crystal  space group  case  theory  result
SrMg11Pd  C2/m  -  DFT (r2SCAN)  shear modulus 18.8 GPa; Young's modulus 48.9 GPa; Poisson ratio 0.30; density 2.52 g/cm³; hydrostatic bulk modulus 40.6 GPa; universal anisotropy index 1.0
C₆H₈MnO₄  C2/c  -  r2SCAN+rVV10  nearest neighbours (H–C) 1.09 Å; nearest neighbours (C–O) 1.26 Å; nearest neighbours (Mn–O) 2.09 Å
Ag1 Zn16 Zr2  R3m  -  DFT (r2SCAN)  interband ε2 (0.5 eV) 62; interband ε2 (0.75 eV) 51; interband ε2 (1 eV) 34; interband ε2 (1.25 eV) 26; interband ε2 (1.5 eV) 25; interband ε2 (2 eV) 22
Co1 Cr1 Ge1  Pnma  -  DFT (r2SCAN)  mean Bader basin volume (Cr) 11.2 Å³; mean Bader basin volume (Co) 12.5 Å³; mean Bader basin volume (Ge) 15.4 Å³
C₂₂H₁₄O₃  Cc  -  r2SCAN+rVV10  electrons per atom (filled shells, C 2p) 2.7; band centre from the valence band top (filled shells, C 2p) -5.01 eV; electrons per atom (filled shells, H 1s) 0.7; band centre from the valence band top (filled shells, H 1s) -6.18 eV; electrons per atom (filled shells, O 2p) 4.2; band centre from the valence band top (filled shells, O 2p) -4.44 eV
Li4P4O8N4H4·4H2O  P-1  -  DFT (r2SCAN)  electrons per atom (filled shells, P 3p) 1.2; band centre from the valence band top (filled shells, P 3p) -5.99 eV; electrons per atom (filled shells, O 2p) 5.1; band centre from the valence band top (filled shells, O 2p) -3.29 eV; electrons per atom (filled shells, N 2p) 4.5; band centre from the valence band top (filled shells, N 2p) -4.64 eV
Cs3CuF7  P4/mbm  -  DFT (r2SCAN)  states at the Fermi level per eV per atom of its element (Cu 3d) 1.48; states at the Fermi level per eV per atom of its element (F 2p) 0.59
K4 O12 Pa3 Sn1  Im-3m  -  DFT (r2SCAN)  states at the Fermi level per eV per atom of its element (Pa 6d) 0.048; states at the Fermi level per eV per atom of its element (Pa 5f) 0.30; states at the Fermi level per eV per atom of its element (Sn 5s) 0.00; states at the Fermi level per eV per atom of its element (Sn 5p) 0.009; states at the Fermi level per eV per atom of its element (O 2p) 1.02
C₁₁H₁₁ClFeSi  Cc  57Fe Mössbauer resonance  r2SCAN+rVV10  isomer shift against α-iron (Fe) 0.39 mm/s; quadrupole splitting (Fe) 1.62 mm/s; field gradient Vzz (Fe) 9.72 ×10²¹ V/m²; field gradient's asymmetry (Fe) 0.16
RbNbBr3Cl3  R3m  -  r2SCAN+rVV10  hole mass (in the ab plane) 1.4 m_e; hole mass (along c) 2.4 m_e
Ba1 La2 Mn1 Se5  I4/mcm  -  r2SCAN+rVV10  hole mass (in the ab plane) 1.8 m_e; hole mass (along c) 1.4 m_e
Au1 Cu1 Sr2  P2₁/m  -  DFT (r2SCAN)  resistivity times mean free path along worst axis 27.0 ×10⁻¹⁶ Ω m²
Bi1 N1 Sr4 Te1  I4mm  -  r2SCAN+rVV10  electron density of states mass 0.38 m_e; effective density of conduction states at 300 K 5.9e+18 per cm³; distance to the next conduction band 0.51 eV; hole mass 0.83 m_e; hole density of states mass 1.3 m_e; effective density of valence states at 300 K 3.9e+19 per cm³
F1 In3 O4  Cc  -  DFT (r2SCAN)  electron mass (at 7° from the normal to the bc plane) 0.25 m_e; electron mass (across that direction) 0.23 m_e
SrZn2Al4  Cmmm  -  DFT (r2SCAN)  states at the Fermi level per eV per atom of its element (Sr 4d) 0.30; states at the Fermi level per eV per atom of its element (Zn 3d) 0.008; states at the Fermi level per eV per atom of its element (Al 3p) 0.25
MnNi5Zn4  P4/mmm  -  DFT (r2SCAN)  net moment 0.55 μB per atom